Simulation summary

alpha-quartz silica, boron–magnesium defect pair (B_Si–Mg_Si), ground-state structure at each charge state q
functional: DD-r²SCAN
remark: not checked against measurements
relaxation volume (charge state -1, electron reservoir at the VBM): 17.7 Å3
relaxation volume ΔV_rel of the -1 charge state, Fermi energy at the conduction band edge: -3.0 Å3
strain derivative of the defect formation energy, dE_f/dε, for biaxial tension in the (001) plane, q = -1, E_F at the VBM: -72 meV/%
dE_f/dε for uniaxial stress ∥ [100] (ε > 0 in tension, q = -1, E_F = E_VBM, min. over orientations): -79 meV/%
max. dE_f/dε over orientations (uniaxial stress ∥ [100], tensile ε > 0, q = -1, E_F = E_VBM): 6 meV/%

anatase-type TiO2 doped with 1 Ti-site Gd and 1 O-site F per 16 formula units, lowest-energy config. found, stress = 0, SG Pm, ideal anatase axes a ≤ b
functional: PBEsol on r²SCAN+rVV10 geometries
remark: not checked against measurements; functionals give different space groups
mean Z*_aa(O): -3.05 e
average Born effective charge of O along the b axis: -3.21 e
mean cc component of the Born effective charge tensor of O: -2.81 e
mean Z*_aa(F): -3.53 e
average Born effective charge of F along the b axis: -0.88 e
mean cc component of the Born effective charge tensor of F: -0.91 e

Cr monomer on bare TiC(100)
functional: rev-vdW-DF2
remark: the same calculation in r2SCAN+rVV10 missed its lab check on metal adatoms
ΔE_ads from the free atom (negative = exothermic): -2.145 eV

alpha-alumina (R-3c), gallium–vacancy defect pair (Ga_Al–V_O), charge +1, spin 1/2, about C1 symmetry, nucleus: O with 4 Al at 1.88 to 1.96 Å, 3.13 Å from the atom with the most spin
functional: r²SCAN on HSE06 geometries
remark: this charge is never the stable one; in a test radical the isotropic part was over 25% off the all-electron value
isotropic ¹⁷O hyperfine constant A_iso: -20.6 MHz
axial component of the ¹⁷O hyperfine tensor, (A∥ − A_iso)/2: -4.80 MHz

a shorted capacitor of wurtzite Al0.67Sc0.33N (0001) between Pt(111) electrodes, 8 cation planes thick, ordered alloy with zigzag chains of the rarer cation, fcc Pt strained to fit the film, abrupt single-domain model, polarized from bottom to top, with one added N atom in the layer of cation plane 3 from the bottom, one per 55 Å², neutral cell
functional: spin-polarized r²SCAN+rVV10 on geometries relaxed without spin
remark: not checked against measurements
energy to add one N relative to N2 at 0 K, uncorrected: 2.88 eV

bare GaAs(110), surface As atom (bonded to Ga, and to F and Cl of the adsorbate; 2.0 Å above the adsorbate-free surface's top heavy atom) beside reacted ClF3 (split into Cl (on As), F (on As) and 2 × F (on Ga)), coverage 0.74 per nm²
functional: r²SCAN ΔSCF on r²SCAN+rVV10 geometries
remark: its lab check passed, but had no case like this; other products may be lower
ΔBE(As 3d5/2) vs. the substrate peak: 2.17 eV
ΔBE_initial(As 3d5/2) vs. substrate peak: 1.21 eV
As 3d5/2 XPS shift due to final-state effects, measured from the substrate's own peak: 0.96 eV

HF-adsorbed β-Si3N4(0001) (5.3 HF per nm², starting termination 6.0 F and 6.0 NH per nm²), removal of one surface atom as SiF4(g), lateral cell area of 1.50 nm²
functional: rev-vdW-DF2//r²SCAN+rVV10
remark: not checked against measurements; a rebuilt layer, which a real surface needn't reach; an upper bound
ΔE_rem (minimum over sites found, any ligands supplied by the surface): 1.50 eV

Ru(0001)-(2×2)-O (hcp hollow, 1/4 ML), band of the umbrella of CH3 bonded to N (mixed with the antisymmetric deformation of CH3 bonded to N; 8 modes per cell) at the reacting site after the step Ti(NMe2)4 → Ti(NMe2)3* + NMe2*, lateral cell size 1.0 nm²
functional: PBEsol
remark: such values missed their lab check in r2SCAN+rVV10; the product may have lower forms
harmonic band position averaged over modes with intensities as weights: 1352 cm-1

F-terminated Si(100)-(2×1) (one F per dimer atom), one impact of a neutral 35 eV Ar atom, incidence 0° from the normal, target 0.1 Å from the outermost atom, F, straight path 0.11 Å from F elevated 1.5 Å above the top and 0.60 Å from Si at the top, T_slab = 0 K, depth counted down from the host's highest atom, negative above
functional: r²SCAN molecular dynamics
remark: one trajectory, not a mean
potential energy gained by the system at time 1 fs: -0.01 eV
potential energy gained by the system at time 6 fs: 0.14 eV
potential energy gained by the system at time 11 fs: 2.10 eV
potential energy gained by the system at time 16.6 fs: 12.31 eV
potential energy gained by the system at time 19.4 fs: 15.97 eV
potential energy gained by the system at time 32.2 fs: 4.43 eV

amorphous phase of HfAl2O5, one Kr atom, lowest-energy site in one cell, centered 0.72 Å from the nearest atom of the pristine glass, shortest contact Kr–O 2.63 Å
functional: PBE0-D3(BJ) on r²SCAN+rVV10 geometries
remark: not checked against measurements; a learned potential made the glass; bonds of the glass change; counted from a lower form of the glass
incorporation energy E_inc (free-gas reference, negative means bound): 2.56 eV

unpassivated GaSb(110) surface, etch step (*Sb)2(*SbBr)GaBr → the surface without it + GaBr(g) (GaBr leaving; once the site has reacted with 1 Br2), lateral cell area of 1.58 nm²
functional: r²SCAN+rVV10
remark: it's only for a move to another site; the saddle may be that of another motion
net Bader charge on the reacting Ga atom at the saddle point: 0.51 e

Ta on free-standing pristine 1L h-BN under +6% biaxial strain (tensile), relaxed adsorbed position, 72 atoms per periodic cell of the sheet
functional: r²SCAN+rVV10
ε_HOMO relative to E_vac on the atom's side: -4.15 eV
E_LUMO vs. vacuum level on the side with the atom: -2.77 eV

reaction H2* → 2 H* on Si-terminated Mo3Si(110) precovered with 17.7 H per nm², simulation cell of 1.35 nm² in the surface plane
functional: optB88-vdW//rev-vdW-DF2
remark: the same calculation in rev-vdW-DF2 missed its lab check on clean surfaces' barriers; an adsorbed state may be short-lived; the layer rearranges into a higher form than its reference, and a lower one may exist; the search may have missed a lower arrangement of the layer
activation barrier relative to the adsorbed reactant: 0.62 eV

the aqueous cleavage of the Hf-O bond of Hf(OH)3-OAl(OH)2(H2O) (a cluster model of doped or mixed HfO2) by HF with H3O⁺, 3 further explicit waters, etchant at 1 mol/L, its parts already together, a path on which the metal first binds the new group
functional: r²SCAN-D4/SMD//B3LYP-D4
remark: this method missed its lab check; the metal has fewer neighbors than in many solids, so may react far more easily than its film; the metal may hold too few waters; ωB97M-V's barriers on metals are below measured ones; forms with a further bridge, which can be much lower, were left out
Gibbs free energy barrier at 25 °C (largest rise from the reactants or any preceding minimum): 46.9 kJ mol⁻¹
log10 of the Eyring rate constant per bond (s⁻¹) at 25 °C and 1 M preassociated etchant: 4.6

product complex of the gas-phase oxygen transfer IrCl3 + N2O → IrOCl3 + N2, triplet electronic state
functional: ωB97X-D3(BJ)
ΔS with respect to the free reactants at 298 K and 1 bar: -83.4 J/(mol K)
chlorine–oxygen interatomic distance (shorter additional reactant–reactant bond): 3.53 angstrom
MBO(Cl–O) for the shorter additional inter-reactant bond: 0.14
length of the longer additional bond between the reactants (Cl-O): 3.54 angstrom
Cl-O Mayer bond index for the longer of the additional bonds between the reactant fragments: 0.14
overall charge on the first reactant's atoms by Hirshfeld (stockholder) partitioning: 0.19 e

Hf(N(CH3)2)3(NH2)Cp adsorbed on Hf/N-terminated HfN(100)
functional: rev-vdW-DF2
q_ads (Bader): -1.16 e
adsorption-induced work function shift Δφ for a surface area of 1.54 nm² per adsorbate: -0.19 eV
largest harmonic frequency of the adsorbed species: 3420 cm-1

bare WC(0001), ending in W, ordered monolayer of the thiol C6H6S (R-SH → RS* + ½ H2, R = phenyl), 2-molecule cell, 4.55 molecules/nm²
functional: rev-vdW-DF2
number of adsorbate–surface bonds averaged over the molecules: 3 per molecule
bond length ⟨r(S_mol–W_surf)⟩: 2.44 angstrom

Ni2Si (Pnma), Ge on Si's site
functional: optB86b-vdW on r²SCAN geometries
remark: not checked against measurements
dissolution energy of Ge with elemental bulk Ge and Si as reference states: 0.74 eV

sphalerite zinc telluride, gallium-on-zinc substitution, 1×10²⁰ cm⁻³ of defects in the +1 charge state, neglecting phonon-carrier scattering
functional: HSE06 (partly with r²SCAN force constants) + T-matrix and Boltzmann transport
remark: the same calculation in r2SCAN missed its lab check on dopants that give free carriers; the defect's scattering is probably a little low
κ_lat at 300 K with the defect modeled as a pure force-constant perturbation: 16.9 W/(m K)

bare GaN(10-10), Xe atom (bonded to 2 F) of intact adsorbed XeF2, coverage 1.01 per nm²
functional: PBEsol ΔSCF on r²SCAN+rVV10 geometries
remark: not checked against measurements; at best metastable, as a reacted form is lower; less sure, as electrons probably drifted into a level that the hole pulls down
Xe 3d5/2 CLS relative to Xe coordinated to 2 F in an isolated XeF2 molecule: -3.96 eV

rutile germanium dioxide (P42/mnm), fluorine–vacancy defect pair (F_O–V_O), charge 0, spin 1/2, about C2v symmetry, nucleus: O with 3 Ge at 1.87 to 1.92 Å, 4.44 Å from the atom with the most spin, mean of 2 alike
functional: PBEsol on HSE06 geometries
isotropic ¹⁷O hyperfine constant A_iso: -4.91 MHz
axial component of the ¹⁷O hyperfine tensor, (A∥ − A_iso)/2: -0.62 MHz
quadrupolar coupling constant χ of oxygen-17: 7.69 MHz
atomic spin population (Voronoi partitioning): 0.004 electrons

aqueous cleavage of the Si-O bond of Si(OH)2-O in the ring Si(OH)2O(SiH2O)3 (a cluster model of SiO2) by HF with HCl, extra explicit H2O: 3, etchant: 1 mol/L, preassociated, mechanism: associative
functional: ωB97M-V/C-PCM//B3LYP-D4
remark: this method missed its lab check; in ωB97M-V/SMD it lies below a neighboring minimum, so is no barrier from that side
Gibbs free energy change at 25 °C from the isolated reactants to the third transition state (transfer of hydrogen): 40.2 kJ mol⁻¹
Gibbs free energy of the fourth transition state (Si-O bond cleavage) relative to the separated reactants at 25 °C: 40.0 kJ mol⁻¹

the reaction RuH(PF3)* → RuH* + PF3* on Al/Ru-terminated RuAl(110)
functional: harmonic transition-state theory on rev-vdW-DF2
remark: this method missed its lab check on barriers; the saddle has no imaginary mode on a rigid slab
log10 of the reverse rate coefficient in s⁻¹ per surface site at 300 °C, for unit coverages of the reacting species: 12.1

reactant complex of the gas-phase protolysis TaH3Cp2 + HI → TaH3CpI + CpH, singlet spin state
functional: r²SCAN-D4//ωB97X-D3(BJ)
remark: not checked against measurements
enthalpy minus the summed enthalpies of the isolated reactants, all at 298 K: -34.0 kJ mol⁻¹

vdW heterobilayer (top layer MgBr2, bottom layer ZrSe2, 0° twist, AbC AbC stacking), site letters run upward, cations lowercase and anions uppercase, layers constrained to equal in-plane lattice constants
functional: r²SCAN+rVV10
remark: not checked against measurements
interlayer separation measured between the facing planes of atoms: 3.215 angstrom
electrostatic potential of the top vacuum region relative to the bottom one: 123.4 mV
interlayer C-mode frequency (rigid-layer approximation): 15.6 cm-1
interlayer breathing mode frequency in the rigid-layer approximation: 31.1 cm-1
interlayer electron transfer (bottom to top): -2.85 ×10¹² cm⁻²

BN (F-43m), C on B's site next to Mg on B's site, in its lowest form at each charge
functional: HSE06
remark: a charge isn't stable at this strain; not checked against measurements
ε(0/-2) − E_VBM at -2% (001) biaxial strain, lowest-energy orientation: 5.685 eV

amorphous In-Zn-O with In:Zn = 1:2, O atom (bonded to 1 In and 3 Zn at 1.93 to 2.15 Å), non-defective cell, melt-quench realization 7
functional: r²SCAN with semicore states
remark: such values missed their lab check; a learned potential made the glass
oxygen-17 quadrupolar coupling C_Q: 2.27 MHz

(0001)-oriented SiC (4H polytype) with one OH bonded to each uppermost silicon atom, band of the torsion of OH bonded to Si (mixed with the motion of the slab's own bonds; 3 modes per cell) at the reacting site before the step O-H* + HfCl4 → O-HfCl3* + HCl, lateral cell size 1.0 nm²
functional: PBEsol
remark: an idealized termination; less sure, as it couples to atoms that were held
harmonic band position averaged over modes with intensities as weights: 630 cm-1

reaction Ir(Me-amd)(CO)2* → Ir(CH3NC(CH3)NCH2)(CO)2* + H* on Ir(111) precovered with 23.0 B per nm², 1.61 nm² cell, Me-amd: N,N'-dimethylacetamidinate
functional: optB88-vdW//rev-vdW-DF2
remark: the same calculation in rev-vdW-DF2 missed its lab check on clean surfaces' barriers; the surface itself rearranges; the layer rearranges into a lower form than its reference; the search may have missed a lower arrangement of the layer; it binds differently on the clean surface
E_TS(covered) − E_TS(clean), both relative to the gas phase: 0.94 eV

reaction Al(CH3O)I2* → Al(CH3O)I* + I* on Al-terminated D023-ZrAl3(110)
functional: optB88-vdW//rev-vdW-DF2
remark: this method puts whole depositions too far uphill
energy change of the surface reaction, each species adsorbed on its own: 0.03 eV

tungsten disilicide (I4/mmm), fluorine hopping between interstitial positions, at the highest-energy saddle point for 3D diffusion, F coordinated by 2 Si and 2 W
functional: r²SCAN
partial charge on fluorine from Bader analysis: -0.99 e
F Bader volume: 7.9 Å3

rutile GeO2 (P42/mnm) with Nb on 4.17% of the Ge sites (1.5×10²¹ cm⁻³), periodic array of neutral dopants, at the undoped r2SCAN lattice
functional: r²SCAN
remark: not checked against measurements
mean lattice strain Δa/a on cell relaxation: 0.412 %
stress-free strain along c: 0.677 %
lattice strain perpendicular to the c axis upon cell relaxation: 0.280 %
doping-induced linear strain coefficient β (ε = βN): 2.76 Å3
computed energy gap change attributable purely to doping-induced lattice strain: -0.189 eV